{"formula": "amorphous InGaZnO_x (In/Ga/Zn molar ratio 5/1/6)", "case": "O atom (bonded to 1 In and 3 Zn; 3.46 Å from the defect) at an O vacancy with one H 3.7 Å away (charge -1; as H on metal; the missing O was bonded to 2 In and 2 Zn; the metals nearest to the vacant site are Zn at 1.8 Å, In at 2.0 Å, Zn at 2.3 Å, In at 2.7 Å and In at 3.4 Å)", "xc": "LAK on r2SCAN geometries", "remark": "such values missed their lab check; a learned potential made the glass; it may ionize in a larger cell; metals trap two of the electrons, and in HSE06 such forms are almost never as stable as charge +1", "¹⁷O quadrupolar coupling constant C_Q [MHz]": 2.87}
{"formula": "gaseous Co(acac)(C4H6)⁺", "case": "quartet, cation of: (acetylacetonato)(butadiene)cobalt", "xc": "ωB97M-V//ωB97X-D3(BJ)", "remark": "a ground state's spin is unsure", "electronic energy of the doublet relative to the quartet [eV]": 0.09}